Calculated properties

crystal & space group & case & method & remark & result \\
\hline
stack of two antiparallel SnS₂ monolayers slipping from the AbC AcB to the AbC BaC stacking sequence & - & at 1 GPa vertical pressure, sites listed from the bottom up, capitals for anions & LDA & not checked against measurements & shear-type domain boundary energy (Frenkel-Kontorova) 1.028 eV/nm; tensile domain wall energy (Frenkel-Kontorova model) 1.667 eV/nm; tensile domain wall thickness in the FK model 4.23 nm \\
amorphous InGaZnO4 of low density (5.53 g/cm³) & - & In atom (with a share of the trapped electrons; neighbours O at 2.07, 2.28, 2.29 and 2.37 Å; nearest metal Zn at 2.73 Å; 2.83 Å from the defect) at interstitial H (charge -1; as a hydroxyl; nearest metals Zn at 2.4 Å, Ga at 2.4 Å, Ga at 2.5 Å, Ga at 2.6 Å and In at 2.7 Å) & HSE06 on r²SCAN geometries & such values missed their lab check, which had only other elements; a learned potential made the glass; metals trap two of the electrons, and in HSE06 such forms are almost never as stable as charge +1; includes a lasting rearrangement of the glass & indium-115 quadrupolar coupling C_Q -359 MHz; η (EFG) 0.21 \\
a-Ga-Zn-O (cation ratio Ga:Zn = 2:1) & - & O atom (bonded to 3 Ga at 1.84 to 1.88 Å), quenched sample no. 1, free of defects & r²SCAN with semicore states & such values missed their lab check; a learned potential made the glass & oxygen-17 quadrupolar coupling C_Q 5.64 MHz \\
hydroxylated monoclinic HfO2(-111), with 2.3 terminal OH and 2.3 bridging OH per nm² & - & surface O atom (bonded to 3 Hf, and to Zr of the adsorbate; 1.1 Å below the adsorbate-free surface's top heavy atom) beside intact adsorbed Zr(NMe2)4, coverage 0.76 per nm² & PBEsol ΔSCF on r²SCAN+rVV10 geometries & its lab check passed, but had no case like this; at best metastable, as a reacted form is lower & O 1s core-level binding energy (CLBE, from the surface's pre-adsorption vacuum level, aligned to one measured peak) 535.26 eV; EB(O 1s) − EB(substrate O 1s) -0.09 eV \\
CH₃CH₂CH₂C_ads on cobalt (0001) & - & - & optB88-vdW//rev-vdW-DF2 & the same calculation in rev-vdW-DF2 missed its lab check & formation energy relative to CH₄(g) and H₂(g) 2.42 eV \\
rock-salt HfN & - & - & optB88-vdW//rev-vdW-DF2 & not checked against measurements & free energy of formation at 200 °C from solid hafnium and N₂ gas at 1 bar, with harmonic phonons -1.643 eV atom⁻¹; free energy of formation at 300 °C from solid hafnium and N₂ gas at 1 bar, with harmonic phonons -1.595 eV atom⁻¹; free energy of formation at 400 °C from solid hafnium and N₂ gas at 1 bar, with harmonic phonons -1.549 eV atom⁻¹ \\
a-In-Zn-O (cation ratio In:Zn = 1:3) & - & O atom (bonded to 1 In and 3 Zn; 2.55 Å from the defect) at an O vacancy holding one H (charge -1; as H on metal; the missing O was bonded to 1 In and 3 Zn; nearest metals Zn at 1.5 Å, Zn at 2.0 Å, Zn at 2.1 Å, In at 2.1 Å and In at 3.5 Å) & r2SCAN & such values missed their lab check; a learned potential made the glass; it may ionize in a larger cell; metals trap two of the electrons, and in HSE06 such forms are almost never as stable as charge +1 & oxygen-17 quadrupolar coupling C_Q 3.07 MHz; η (EFG) 0.57 \\
gaseous ZnEtBr & - & name: bromo(ethyl)zinc & r²SCAN-D4//ωB97X-D3(BJ) & not checked against measurements & IE_ad 9.19 eV; adiabatic EA 0.39 eV; anion vertical detachment energy 1.40 eV \\
gas-phase reaction CH3CHNCH3 → CH3CHN + CH3 & - & - & optB88-vdW//PBE0-D3(BJ) & - & 298 K enthalpy of reaction 303.2 kJ mol⁻¹ \\
clean Cu(111) & - & band of the S-C stretch of CH2 bonded to C and S (mixed with the skeletal bend at CH2 bonded to C and S; one mode per cell) at the reacting site after the step EtSH → SEt* + H* (EtSH dissociates at a bond to H), 0.9 nm² per periodic cell & r²SCAN+rVV10 & such values missed their lab check in r2SCAN+rVV10; the product may have lower forms & harmonic normal-mode frequency 605 1/cm; harmonic frequency of the deuterated isotopologue (D replacing H) 568 1/cm \\
hydroxylated monoclinic ZrO2(-111), with 4.5 bridging OH per nm² & - & reaction O-H* + Zr(NEtMe)4 → O-Zr(NEtMe)3* + HNEtMe (first ligand exchange), 1.33 nm² cell & transition-state theory on HSE06-D3(BJ)//r²SCAN+rVV10 & r2SCAN+rVV10 missed its lab check on barriers; crowded by its periodic images & log k (base 10, s⁻¹) referenced to the adsorbed state, T = 100 °C 8.5; log k (base 10, s⁻¹) referenced to the adsorbed state, T = 200 °C 9.5; log k (base 10, s⁻¹) referenced to the adsorbed state, T = 300 °C 10.1; log k (base 10, s⁻¹) referenced to the adsorbed state, T = 400 °C 10.6 \\
transition state in the aqueous oxidation of the Ge-H bond of Ge(GeH3)2(SiH3)-H (a cluster model of SiGe) by HO2⁻ & - & 3 further explicit waters, etchant at 1 mol/L, one-step oxidation; at this point: Ge-O forms, H-O forms, Ge-H breaks and O-O breaks & B3LYP-D4/C-PCM & - & Ge-H bond distance (bond to the leaving group) 1.662 Å; magnitude of the imaginary vibrational frequency 734 1/cm; germanium–oxygen separation along the forming bond 2.880 Å; angle of the bond being formed to the leaving-group bond 11 ° \\
amorphous InGaZnO_x (In/Ga/Zn molar ratio 2/1/1) & - & O atom (bonded to 2 In and 1 Ga; 3.59 Å from the defect) at interstitial H (charge -1; as a hydroxyl; nearest metals Ga at 2.4 Å, Ga at 2.7 Å, In at 2.7 Å, Ga at 2.8 Å and Ga at 3.1 Å) & r2SCAN & such values missed their lab check; a learned potential made the glass; the structure isn't a minimum in HSE06; it may ionize in a larger cell; metals trap two of the electrons, and in HSE06 such forms are almost never as stable as charge +1; the sign means little, as η is near 1 & oxygen-17 quadrupolar coupling C_Q 3.21 MHz; η (EFG) 0.93 \\
a 5-atom Pt cluster on bare TiN(111), ending in Ti & - & lowest flat-lying form & PBEsol & includes a change of the slab's own moment; the slab's magnetism may be an artefact & d_min(Pt-Pt) in the cluster 2.86 Å; distance to the nearest surface Ti atom 2.44 Å; Bader charge transfer from the cluster to the support (positive when the cluster loses electrons) -4.77 e; net Hirshfeld spin moment of the cluster 0.0 μB; adhesion energy relative to the free cluster frozen in its supported geometry (positive = bound) 28.60 eV \\
polar orthorhombic Hf₀.₅Zr₀.₅O₂ with Ce substituting for 9.38% of the cations & - & zero external stress, one Zr₁₅Hf₁₄Ce₃O₆₄ SQS supercell, one domain, index 1 for the long axis and 3 for the polar axis, pointing along P relative to fluorite & r²SCAN+rVV10 & not checked against measurements & piezoelectric charge coefficient (d33) -2.9 pm/V; piezoelectric charge coefficient (d31) -2.2 pm/V; piezoelectric charge coefficient (d32) -2.2 pm/V; piezoelectric charge coefficient (d15) -2.2 pm/V; piezoelectric charge coefficient (d24) 8.0 pm/V; d33,f with in-plane substrate clamping, along c -4.42 pm/V \\
tetragonal WSi₂ & I4/mmm, tetragonal & Cl_Si & r²SCAN + defect scattering theory & not checked against measurements; only the initial slope, as a whole at.% may add far less & direction-averaged residual resistivity per atomic percent in the dilute limit 204 μΩ cm per at.%; a-axis residual resistivity per atomic percent in the dilute limit 129 μΩ cm per at.%; Δρ0,c per at.% in the dilute limit 355 μΩ cm per at.% \\
Si₃₆O₇₅H₆ model of amorphous SiO₂ with a 1:6 OH-to-Si ratio & - & one Kr atom, at the bottleneck in one periodic cell, closest contact 2.74 Å between Kr of the gas and H of the glass, opening centred 0.87 Å from the nearest atom of the undisturbed structure & transition-state theory on r²SCAN+rVV10 & not checked against measurements; the glass is a bond-switching model; may hold only below about 10^5 Pa; uncertain by an order of magnitude or more; a real film may be far more permeable & log₁₀ gas permeability in mol·m/(m²·s·Pa), that cell, dilute limit, 25 °C -30.7 \\
hexagonal SrNi₃Ge₂ & P6₃/mmc, hexagonal & r2SCAN-relaxed structure & LAK + Boltzmann transport with a constant relaxation time & the same calculation in r2SCAN missed its lab check on Hall coefficients for a constant mean free path; so anisotropic that a polycrystal's value can lie far from the mean & weak-field ordinary Hall coefficient at 295 K with the magnetic field along the a axis 2.37 ×10⁻¹⁰ m³/C; ordinary Hall coefficient R0 in the low-field limit (T = 295 K, H ∥ c, negative for electrons) 1.28 ×10⁻¹⁰ m³/C; directionally averaged low-field Hall coefficient R0 at T = 295 K 2.01 ×10⁻¹⁰ m³/C \\
Ia-3 In₂O₃ containing 1.9×10²¹ Mo atoms/cm³ in place of 6.25% of the In atoms & - & neutral impurity under periodic boundary conditions, site surrounded by 6 O, site-symmetry group -3, cell held at the undoped r2SCAN lattice, without spin-orbit coupling & LAK on r²SCAN geometries & not checked against measurements; another form is close in energy, and other methods may prefer it; dopant states pin the Fermi level, so the carrier count is an estimate & dopant-induced energy shift of the lowest level arising from conduction-band-edge splitting in the majority-spin channel 0.070 eV; spectral weight of the lowest sublevel of the split conduction band edge (majority spin) 77 %; energy change from undoped to doped crystal for the second-lowest majority-spin sublevel of the conduction band minimum 0.451 eV; spectral weight of the second-lowest level into which the conduction band edge splits (majority spin) 20 % \\
a-In-Ga-O (cation ratio In:Ga = 2:1) & - & O atom (bonded to 2 In and 1 Ga at 1.84 to 2.16 Å), quenched sample no. 1, free of defects & r²SCAN with semicore states & such values missed their lab check; a learned potential made the glass & oxygen-17 quadrupolar coupling C_Q 5.38 MHz \\
bare Ir(111) & - & surface Ir atom (bonded to H and 9 Ir; 0.1 Å above the adsorbate-free surface's top heavy atom) beside the adsorbed product of the step Pt(MeCp)Me3 → C9H15Pt* + H* (Pt(MeCp)Me3 dissociates at a C-H bond of the ring's methyl), coverage 0.98 per nm² & RPBE ΔSCF on r²SCAN+rVV10 geometries & its lab check passed, but had no case like this; the product may have lower forms & Ir 4f7/2 BE (vs. EF, one-point calibration to experiment) 60.58 eV; EB(Ir 4f7/2) − EB(substrate Ir 4f7/2) -0.23 eV \\
two-atom system of uncharged B and Mn in free space & - & lowest state found, referenced to the free atoms & scalar-relativistic PBE0 & not checked against measurements & pair interaction energy at an interatomic distance of 1.4 Å 0.722 eV; pair interaction energy at an interatomic distance of 1.5 Å -0.171 eV; pair interaction energy at an interatomic distance of 1.6 Å -0.864 eV \\
Si(100)-(2×1):H,OH (one of each per dimer, OH at the same end of every dimer in a row) & - & band of the O-H stretch of OH bonded to Si (2 modes per cell) at the reacting site before the step O-H* + Hf(NEtMe)4 → O-Hf(NEtMe)3* + HNEtMe, 1.2 nm² per periodic cell & rev-vdW-DF2 & - & intensity-weighted ⟨ν̃_harm⟩ 3650 1/cm \\
the gas-phase dissociation PH(NHMe)2 → PH(NHMe) + NHMe & - & - & ωB97M-V//ωB97X-D3(BJ) & not checked against measurements & BDE at 0 K 3.16 eV \\
4H-SiC & P6₃mc, hexagonal & Oᵢ-B_C pair, minimum-energy configuration at every charge state & HSE06 & a charge isn't stable at this strain; not checked against measurements & (+2/+1) charge transition level above the VBM at +2% biaxial strain in the (001) plane -0.119 eV; CTL (+2/+1) from the valence band edge at -1% strain, [100] uniaxial loading, most favourable orientation -0.004 eV; CTL (+2/+1) from the valence band edge at +1% strain, [100] uniaxial loading, most favourable orientation -0.008 eV \\
NiSi(010) (clean surface, Pnma indexing, b = shortest axis) & - & S atom (in OS; bonded to O, and to Si and Ni of the surface) of reacted SOCl2 (split into OS (on Ni and Si) and 2 × Cl (on Si)), adsorbed at an areal density of 0.89/nm² & r²SCAN ΔSCF on r²SCAN+rVV10 geometries & its lab check passed, but had no case like this; the thin slab distorts; the surface is metastable, as it has a lower form; other products may be lower & S 2p3/2 BE (vs. EF, one-point calibration to experiment) 162.77 eV \\
gadolinium-doped wurtzite AlN (33.3% of cation sites) & - & (0001) film, +2% biaxial strain, Al₃₂Gd₁₆N₄₈ SQS cell, homogeneous polarization switching via the h-BN-like structure & r2SCAN & the same calculation in r2SCAN+rVV10 missed its lab check; real films switch at far lower fields & intrinsic coercive field from max. dE/dP along the path, forward switching 26.9 MV/cm; homogeneous-switching coercive field from the path's steepest slope, backward 27.7 MV/cm \\
α-cristobalite SiO₂(101) surface with 4.9 single silanol groups per nm² & - & band of the O-H stretch of hydrogen-bonded OH bonded to Si (the lower in wavenumber of 2 such; one mode per cell) at the reacting site after the step O-H* + Hf(OMe)4 → O-Hf(OMe)3* + MeOH, 1.6 nm² per periodic cell & r²SCAN+rVV10 & the product may have lower forms & average length of the stretching bonds 0.986 Å; Cartesian harmonic force constant k coupling the two atoms along their bond 38.3 eV/Å²; H···O H-bond distance 1.77 Å \\
adsorbed CH₂N on the Al-terminated γ-TiAl(110) surface & - & - & rev-vdW-DF2 & this method missed its lab check & E_f [CH₄(g)/NH₃(g)/H₂(g) reference] 0.30 eV \\
wurtzite AlN(0001) capacitor with short-circuited Pd(111) electrodes & - & film thickness 8 cation planes, face-centered cubic palladium strained in-plane to match the film, atomically sharp interfaces, single-domain state & r²SCAN+rVV10 & not checked against measurements & out-of-plane electric field Ez inside the film (negative if antiparallel to P) -2.1 MV/cm \\
OH adlayer on the Sc/Si-terminated ScSi(010) surface (c < a < b) & - & slab cell with a surface area of 1.16 nm² & r²SCAN+rVV10//rev-vdW-DF2 & not checked against measurements; lies above a mixture of thinner and denser layers in rev-vdW-DF2 & ΔEf per adsorbate at 5.2 nm^-2 vs. H₂O(g) and H₂(g), mean -1.77 eV \\
H₃PO₄ attack on GeH₂(GeH₃)–OH (molecular model of germanium) in water with cleavage of the Ge–O bond & - & associative pathway, 3 additional explicit waters, etchant concentration 1 mol/L & LC-ωPBE-D3(BJ)/SMD//B3LYP-D4 & this method missed its lab check & G_rel of the reactant complex (RC) at 25 °C, with the infinitely separated reactants set to zero 17.3 kJ mol⁻¹; ΔG_TS1 referenced to the separate reactants (Ge–O bond making and H transfer, T = 25 °C) 45.9 kJ mol⁻¹; G_rel of the intermediate (adduct, 25 °C, separated reactants as reference) 12.0 kJ mol⁻¹; ΔG(separated reactants → product complex) at 25 °C -2.1 kJ mol⁻¹ \\